First-principles data

r²SCAN+rVV10 predicts that monoclinic K$_{2}$TeI$_{2}$Cl$_{4}$ in No. 12 has a static ε$_{r}$ of 7.5.
r²SCAN+rVV10 predicts that tetragonal Na$_{2}$SnF$_{6}$ in No. 87 has a static ε$_{r}$ of 3.3.
DFT-r2SCAN predicts that triclinic V$_{2}$O$_{5}$ in No. 1 has a static ε$_{r}$ of 47.8. As measured, V2O5 (Pmmn) has a static permittivity of 13.84.
DFT-r2SCAN predicts that monoclinic Li$_{2}$WO$_{4}$·H$_{2}$O in No. 4 has a static ε$_{r}$ of 4.9.
DFT-r2SCAN gives trigonal PbB$_{2}$O$_{3}$F$_{2}$ in No. 157 a static ε$_{r}$ of 12.7.
DFT-r2SCAN predicts that orthorhombic Er$_{3}$GaS$_{6}$ in No. 36 has a static ε$_{r}$ of 12.8.
DFT-r2SCAN predicts that CsGaO2 in P-62c has a static ε$_{r}$ of 7.1.
DFT-r2SCAN gives triclinic La$_{17}$Sc$_{15}$O$_{48}$ in No. 2 a static ε$_{r}$ of 31.1.
DFT-r2SCAN gives rhombohedral NaNbWO$_{6}$ in No. 146 a static ε$_{r}$ of 41.2.
r²SCAN+rVV10 predicts that monoclinic LiSiF$_{5}$ in No. 15 has a static ε$_{r}$ of 6.6.
r²SCAN+D4 predicts that orthorhombic LuSI in No. 59 has a static ε$_{r}$ of 8.7.
DFT-HSE06 predicts that orthorhombic Ca$_{2}$PbO$_{4}$ in No. 55 has a static ε$_{r}$ of 13.8.
DFT-HSE06 gives trigonal Ca$_{2}$(CN$_{2}$)F$_{2}$ in No. 164 a static ε$_{r}$ of 7.5.
r²SCAN+rVV10 predicts that monoclinic ZrTiS$_{4}$ in No. 10 has a static ε$_{r}$ of 138.6.
r²SCAN+rVV10 predicts that LiBeSb in Pnma has a static ε$_{r}$ of 19.0.
r²SCAN+rVV10 gives TlBiTe2 in R-3m a static ε$_{r}$ of 95.5.